Calculated properties

According to transition-state theory with Eckart tunneling on PW6B95-D3(BJ)//ωB97X-D3(BJ), the gas-phase metathesis [NiCl₂(tmeda)] + SiH(CH₃)₃ → [NiHCl(tmeda)] + SiCl(CH₃)₃ (tmeda: tetramethylethylenediamine) (remark: not checked against measurements) has a log10 of the bimolecular rate constant in cm³/(molecule·s) at 100 °C (high-pressure limit) of -27.0, a log10 of the bimolecular rate constant in cm³/(molecule·s) at 200 °C (high-pressure limit) of -24.7, a log10 of the bimolecular rate constant in cm³/(molecule·s) at 300 °C (high-pressure limit) of -23.2 and a log10 of the bimolecular rate constant in cm³/(molecule·s) at 400 °C (high-pressure limit) of -22.1.

At the transition-state theory with Eckart tunneling on PW6B95-D3(BJ)//ωB97X-D3(BJ) level, the vapor-phase conversion of Ru(CH₂CHCH₂)₂ into Ru(CH₂CHCH₂)₂(SiH₃)₂ via Si₂H₆ oxidative addition (remark: the same calculation in ωB97M-V missed its lab check on rates; in ωB97M-V at 300 °C it's limited by collisions, so only an upper bound; overstated, as the saddle lies below the reactants; may be far slower at low pressure) shows a log10 of the bimolecular rate constant in cm³/(molecule·s) at 100 °C (high-pressure limit) of -9.5, a log10 of the bimolecular rate constant in cm³/(molecule·s) at 200 °C (high-pressure limit) of -9.4, a log10 of the bimolecular rate constant in cm³/(molecule·s) at 300 °C (high-pressure limit) of -9.4 and a log10 of the bimolecular rate constant in cm³/(molecule·s) at 400 °C (high-pressure limit) of -9.4.

According to transition-state theory with Eckart tunneling on ωB97M-V//ωB97X-D3(BJ) (ωB97X-V for some structures), the gas-phase silylation WOF4 + SiH2Cl2 → WO(SiHCl2)F3 + HF (remark: not checked against measurements) has a log10 of the bimolecular rate constant in cm³/(molecule·s) at 100 °C (high-pressure limit) of -43.0, a log10 of the bimolecular rate constant in cm³/(molecule·s) at 200 °C (high-pressure limit) of -36.9, a log10 of the bimolecular rate constant in cm³/(molecule·s) at 300 °C (high-pressure limit) of -33.0 and a log10 of the bimolecular rate constant in cm³/(molecule·s) at 400 °C (high-pressure limit) of -30.1.

At the transition-state theory with Eckart tunneling on ωB97M-V//ωB97X-D3(BJ) level, the gas-phase protolysis GeCl(NH2)3 + NH3 → Ge(NH2)4 + HCl (remark: this method missed its lab check on rates) shows a log10 of the bimolecular rate constant in cm³/(molecule·s) at 100 °C (high-pressure limit) of -19.4, a log10 of the bimolecular rate constant in cm³/(molecule·s) at 200 °C (high-pressure limit) of -17.5, a log10 of the bimolecular rate constant in cm³/(molecule·s) at 300 °C (high-pressure limit) of -16.6 and a log10 of the bimolecular rate constant in cm³/(molecule·s) at 400 °C (high-pressure limit) of -16.2.

At the transition-state theory with Eckart tunneling on PW6B95-D3(BJ)//ωB97X-D3(BJ) level, the vapor-phase protonolysis of Sn(N(CH₃)₂)4 with CH₃OH, yielding Sn(N(CH₃)₂)3(CH₃O) + HN(CH₃)₂ (remark: the same calculation in ωB97M-V missed its lab check on rates; overstated, as the saddle lies below the reactants) shows a log10 of the bimolecular rate constant in cm³/(molecule·s) at 100 °C (high-pressure limit) of -14.5, a log10 of the bimolecular rate constant in cm³/(molecule·s) at 200 °C (high-pressure limit) of -14.4, a log10 of the bimolecular rate constant in cm³/(molecule·s) at 300 °C (high-pressure limit) of -14.3 and a log10 of the bimolecular rate constant in cm³/(molecule·s) at 400 °C (high-pressure limit) of -14.2.

According to transition-state theory with Eckart tunneling on r²SCAN-D4//ωB97X-D3(BJ), the gas-phase abstraction Sc(Me-amd)3 + CH3 → Sc(CH3NC(CH3)NCH2)(Me-amd)2 + CH4 (Me-amd: N,N'-dimethylacetamidinate) (remark: not checked against measurements) has a log10 of the bimolecular rate constant in cm³/(molecule·s) at 100 °C (high-pressure limit) of -14.4, a log10 of the bimolecular rate constant in cm³/(molecule·s) at 200 °C (high-pressure limit) of -14.2, a log10 of the bimolecular rate constant in cm³/(molecule·s) at 300 °C (high-pressure limit) of -14.0 and a log10 of the bimolecular rate constant in cm³/(molecule·s) at 400 °C (high-pressure limit) of -13.8.

At the transition-state theory with Eckart tunneling on ωB97M-V//ωB97X-D3(BJ) level, the gas-phase ligand exchange RuF5 + SiCl4 → RuClF4 + SiCl3F (remark: not checked against measurements; overstated, as the saddle lies below the reactants) shows a log10 of the bimolecular rate constant in cm³/(molecule·s) at 100 °C (high-pressure limit) of -10.8, a log10 of the bimolecular rate constant in cm³/(molecule·s) at 200 °C (high-pressure limit) of -11.7, a log10 of the bimolecular rate constant in cm³/(molecule·s) at 300 °C (high-pressure limit) of -12.2 and a log10 of the bimolecular rate constant in cm³/(molecule·s) at 400 °C (high-pressure limit) of -12.6.

At the transition-state theory with Eckart tunneling on PW6B95-D3(BJ)//ωB97X-D3(BJ) level, the protonolysis reaction Nb(CH₃O)₅(g) + N₂H₄(g) → Nb(NH₂NH)(CH₃O)₄(g) + CH₃OH(g) (remark: the same calculation in ωB97M-V missed its lab check on rates) shows a log10 of the bimolecular rate constant in cm³/(molecule·s) at 100 °C (high-pressure limit) of -18.2, a log10 of the bimolecular rate constant in cm³/(molecule·s) at 200 °C (high-pressure limit) of -17.6, a log10 of the bimolecular rate constant in cm³/(molecule·s) at 300 °C (high-pressure limit) of -17.1 and a log10 of the bimolecular rate constant in cm³/(molecule·s) at 400 °C (high-pressure limit) of -16.7.